First-principles data

crystal	symmetry	system	functional	remark	result
Hf₄SiN₃	No. 194	Si_N⁰ center (site 1 of 2), 64-atom supercell	OFR2	-	density of states within about 0.4 eV of the Fermi level 0.336 states/eV per atom
Zr₃Ag₃S₈	No. 166	Hf_Zr center, sublattice concentration 1/6	DFT (PBEsol)	-	substitution energy 0.00 eV
O3-lithium titanium disulfide	-	Br_S center, x_Br = 3.12%	hybrid DFT (HSE06)	doubtful: the cells may differ in a second way, such as a distortion that only some of them made, so their differences needn't come from the stated change	density of states within about 0.4 eV of the Fermi level 0.250 states/eV per atom
Ba₂P₇Br	No. 11	Vac_P⁰ center (site 3 of 5), 40-atom supercell	DD-r2SCANH	-	calculated widest gap near the Fermi level 1.193 eV; calculated gap between filled and empty levels 1.110 eV; net spin moment of the cell 1 μB; largest spin moment on one atom 0.105 μB
Y2Fe3Si	P63/mmc	-	PET-OMat-S (machine-learned potential)	-	formation energy -0.29 eV per atom
SnGeB4O6F4	Cm	-	r2SCAN+rVV10	-	mean distance from Sn to its 3 nearest neighbours 2.278 Å; mean distance from Ge to its 3 nearest neighbours 2.064 Å
AgRa₂ReS₂O₄	No. 139	-	DFT (PBEsol)	doubtful: the cell and its end members may not have kept one structure	energy of mixing from AgRa2ReO6 and AgRa2ReS6 in the Fm-3m structure 71.20 meV/atom
Cd₃ZnS₃Te	No. 156	Au_Zn center, sublattice concentration 1/4	DFT (r2SCAN)	doubtful: the moment doesn't fit the electron count, so bands are partly filled on this k-mesh	net spin moment of the cell 0.555 μB; largest spin moment on one atom 0.105 μB
Ni5Si2	Cccm	-	DFT (PBEsol)	-	elastic Debye temperature 396.3 K
Nb₄ZnSnC₂	No. 187	-	optPBE-vdW	-	density of states within about 0.4 eV of the Fermi level 0.508 states/eV per atom
Ga₆P₃As₂Sb	No. 25	Vac_Ga⁰ center (site 1 of 6), 24-atom supercell	AM05	doubtful	net spin moment of the cell 0.028 μB; largest spin moment on one atom 0.009 μB
Na₂MgIrO₄	No. 10	N_O center (6-fold site), x_N = 4.17%	DFT (PBEsol)	-	density of states within about 0.4 eV of the Fermi level 0.405 states/eV per atom; spin polarisation near the Fermi level -30.06 %; net spin moment of the cell 2.005 μB; largest spin moment on one atom 0.480 μB
ZrTiSi4	Pmma	(100) surface, 10.8 Å film	DFT (r2SCAN)	-	density of states within about 0.2 eV of the Fermi level 0.323 states/eV per atom
Ti₂VCN₂	No. 139	Ni_V center, sublattice concentration 1/5	BLYP	-	density of states within about 0.4 eV of the Fermi level 0.431 states/eV per atom
BaHfP₂	No. 166	-	DFT (PBEsol)	-	density of states within about 0.2 eV of the Fermi level 0.188 states/eV per atom; mean Fermi velocity 5.657 10⁵ m/s
gadolinium ditelluride	No. 129	(100)-oriented surface, film thickness 6.6 Å	hybrid DFT (HSE06)	-	work function 4.39 eV
RbMg4Sb3	R-3m	neutral Rb interstitial, 32-atom cell	rSCAN	doubtful: the moment doesn't fit the electron count, so bands are partly filled on this k-mesh	net spin moment of the cell 0.555 μB; largest spin moment on one atom 0.018 μB
Hf₂TaNi	No. 123	(110)-oriented surface, film thickness 13.2 Å	hybrid DFT (HSE06)	doubtful: it includes the strain energy of another functional's geometry	surface energy 1.93 J/m²
SrVNiAs₂	No. 119	Hᵢ⁰ center, 25-atom simulation cell, with respect to the elemental phases	DFT (r2SCAN)	-	formation energy 0.43 eV
RuCoCu₂Al₆	No. 156	(112̄0)-oriented surface, film thickness 6.1 Å	hybrid DFT (HSE06)	-	calculated band gap 0.00 eV
BaAu₂AlSn	No. 129	Vac_Al⁰ center, 30-atom simulation cell, with respect to the elemental phases	PET-MAD-S 1.6 (machine-learned potential)	-	formation energy 1.42 eV
InAl₄P₄As	No. 160	Vac_In⁰ center, 40-atom supercell	hybrid DFT (HSE06)	doubtful: the moment doesn't fit the electron count, so bands are partly filled on this k-mesh	calculated widest gap near the Fermi level 1.044 eV; calculated gap between filled and empty levels 0.000 eV; net spin moment of the cell 1.5 μB; largest spin moment on one atom 0.346 μB
WSe₃O₁₂	No. 148	-	DFT (PBEsol)	-	mean electron effective mass 0.49 electron masses
Zr3O4	Fmmm	-	SevenNet-l3i5 (machine-learned potential)	-	volume 12.7 Å³ per atom